First-principles data

| compound | symmetry | system | measured | functional | remark | result |
|---|---|---|---|---|---|---|
| RhSn2 | Fddd | - | - | MACE-MPA-0 (machine-learned potential) | - | ΔE$_{f}$ -0.4 eV atom⁻¹ |
| orthorhombic IrCuN$_{4}$ | Cmmm, no. 65 | - | - | N12 | - | density of states within about 0.2 eV of the Fermi energy 0.699 states/eV per atom |
| tetragonal FeCo$_{3}$Ni$_{3}$ | I4mm, no. 107 | - | - | DFT (r2SCAN) | - | ΔE$_{f}$ 0.0 eV atom⁻¹ |
| orthorhombic Au$_{2}$Cu | Fmmm, no. 69 | I4/mmm ordered phase | - | DFT (PBEsol) | - | theoretical VBM–CBM gap 0.0 eV |
| triclinic V$_{3}$Mn$_{2}$ReCo$_{3}$Pt$_{3}$ | P$\bar{1}$, no. 2 | (100) in-plane biaxial strain of +1.5%, no out-of-plane cell relaxation | - | DFT (PBEsol) | doubtful | net spin moment 0.3 Bohr magnetons per atom |
| rock-salt CaO | Fm-3m | +2.4% uniaxial strain along [110] | unstrained CaO (Fm-3m): band gap = 6.9 eV (direct, optical) | hybrid DFT (HSE06) | - | theoretical VBM–CBM gap 5.2 eV |
| AgGa4AlSe8 | P-42m | - | - | MS2 | - | volume 25 Å³/atom |
| monoclinic Ag$_{7}$Pb$_{3}$ | C2/m, no. 12 | P = 10 GPa | - | DFT (r2SCAN) | - | volume 19 Å³/atom |
| MoReS2Te2 | Cm | - | - | HSE06+D3(BJ) | - | density of states within about 0.4 eV of the Fermi energy 0.160 states/eV per atom |
| tetragonal Rh$_{4}$LiGaGe$_{2}$ | P4/mmm, no. 123 | - | - | DFT-LDA | - | density of states within about 0.2 eV of the Fermi energy 0.432 states/eV per atom |
| hexagonal YGe | P6$_{3}$/mmc, no. 194 | starting from the NiAs-type structure | - | DFT-LDA | - | volume 24 Å³/atom |
| hexagonal TiO$_{2}$ | P6$_{2}$22, no. 180 | initial structure: P3221 | TiO2 (phase not stated): density = 4.2 g/cm³ (300 K) | DFT (r2SCAN) | - | mass density 2.233 g/cm³; avg. NN distance r$_{NN}$ 1.812 Å; cell parameter a 5.720 Å; unit-cell parameter c 6.286 Å; shortest Ti–X distance (X any atom) 1.812 Å |
| orthorhombic W$_{2}$Mo | Cmcm, no. 63 | - | - | PET-MAD-S 1.6 (machine-learned potential) | - | volume 16 Å³/atom |
| orthorhombic InGa$_{3}$Al$_{2}$N$_{6}$ | C222, no. 21 | biaxial ε$_{∥}$ = -2%, (001) plane | - | hybrid DFT (HSE06) | - | theoretical lowest direct band-gap energy E$_{dir}$ 3.106 eV |
| monoclinic CuAgSi$_{4}$Sb$_{6}$ | Cm, no. 8 | - | - | DFT (r2SCAN) | doubtful: it includes the strain energy of another functional's geometry | ΔE$_{f}$ 0.2 eV atom⁻¹ |
| monoclinic Rb$_{2}$SnSeTe | P2$_{1}$/m, no. 11 | - | - | DFT (r2SCAN) | - | ΔE$_{f}$ -1.0 eV atom⁻¹ |
| orthorhombic Co$_{7}$LiCu$_{4}$ | Pmm2, no. 25 | - | - | hybrid DFT (HSE06) | - | net spin moment 1.1 Bohr magnetons per atom |
| tetragonal U$_{2}$RuGa$_{8}$ | P4/mmm, no. 123 | - | - | DFT (r2SCAN) | not the ground state; doubtful | net spin moment 0.4 Bohr magnetons per atom |
| Y3Pt2AuIn3 | P-62m | - | - | DFT (r2SCAN) | - | bulk elastic modulus 103 GPa |
| Cr6InSi | Pm-3 | - | - | r2SCAN+rVV10 | doubtful: it includes the strain energy of another functional's geometry | ΔE$_{f}$ 0.2 eV atom⁻¹ |
| trigonal PbSbAsO$_{6}$ | P312, no. 149 | - | - | DFT (r2SCAN) | - | volume 14 Å³/atom |
| Sn3Ge12Pb | P3m1 | - | - | DFT (r2SCAN) | - | volume 26 Å³/atom |
| monoclinic AlGaIn6N6Sb2 | Cm | - | - | DFT (r2SCAN) | - | density of states within about 0.4 eV of the Fermi energy 0.184 states/eV per atom |
| GeSn3S5Te3 | P3m1 | - | - | DFT-LDA | - | density of states within about 0.4 eV of the Fermi energy 0.358 states/eV per atom |
| trigonal Hf$_{2}$Zr$_{2}$CN$_{3}$ | P3m1, no. 156 | - | - | optB88-vdW | - | density of states within about 0.2 eV of the Fermi energy 0.260 states/eV per atom |
| orthorhombic Cs$_{2}$Cu$_{2}$HfTe$_{4}$ | C222, no. 21 | - | - | hybrid DFT (HSE06) | - | theoretical lowest direct band-gap energy E$_{dir}$ 2.162 eV; median of the energy distribution of optical transitions 5.404 eV |
| monoclinic C$_{3}$H$_{5}$AuIN | P2$_{1}$/m, no. 11 | - | - | r2SCAN+D3(BJ) | doubtful | orientationally averaged effective hole mass (harmonic average) 1.717 m₀ |
| trigonal IrRu$_{4}$Ag$_{3}$ | P3m1, no. 156 | - | - | PET-OMat-S (machine-learned potential) | - | volume 15 Å³/atom |
| rhombohedral Cd$_{4}$SnTe$_{5}$ | R$\bar{3}$m, no. 166 | - | - | DFT (r2SCAN) | - | volume 29 Å³/atom |
| cubic Ba$_{3}$InO | Pm$\bar{3}$m, no. 221 | - | - | TM | - | theoretical VBM–CBM gap 0.0 eV |
| orthorhombic TaAu$_{2}$Pd | Pmmn, no. 59 | - | - | WC | - | density of states within about 0.2 eV of the Fermi energy 0.535 states/eV per atom |
| tetragonal NbCr$_{4}$Al$_{3}$ | P4/mmm, no. 123 | - | - | DFT (PBEsol) | - | lowest q = 0 optical phonon frequency ν$_{opt}$ (minus sign if imaginary) 115.9 cm-1 |